- Ga₂NSb (P3m1): DFT-PBE (remark: doubtful) average Fermi velocity 4.697 10⁵ m/s
- AuGaO2 (P3m1): PBE+D3(BJ) average Fermi velocity 1.310 10⁵ m/s
- NbP (P6₃/mmc): DFT-PBEsol (remark: doubtful) average Fermi velocity 2.879 10⁵ m/s
- CTa (P6₃/mmc): DFT-PBEsol (remark: doubtful) average Fermi velocity 5.993 10⁵ m/s
- RuSi₂ (P6/mmm): DFT-PBEsol (remark: doubtful) average Fermi velocity 5.185 10⁵ m/s
- AgAuSn (I4mm): LDA (VWN) (remark: doubtful) average Fermi velocity 10.79 10⁵ m/s
- Co₂P (Fm3̄m), (001) plane strained biaxially by +2.25%, remaining dimensions unchanged: DFT-PBEsol average Fermi velocity 4.578 10⁵ m/s, energy relative to the unstrained structure 19.83 meV atom⁻¹, direction-averaged in-plane stress σip (positive for tension) 12.08 GPa
- AuTlAsCl (P3m1), at 2 GPa: optB88-vdW (remark: doubtful) average Fermi velocity 3.223 10⁵ m/s
- L12 Ag₃Au (Pm3̄m): DFT-PBEsol (remark: doubtful) average Fermi velocity 10.72 10⁵ m/s, energy difference ΔE with respect to the R3̄m phase -19.37 meV atom⁻¹
- HfMoN2 (P-3m1): PW91 average Fermi velocity 3.763 10⁵ m/s
- 4H-Cu: SCAN average Fermi velocity 10.20 10⁵ m/s
- Cu₃Pt (Pm3̄m): DFT-PBE (remark: doubtful) average Fermi velocity 5.985 10⁵ m/s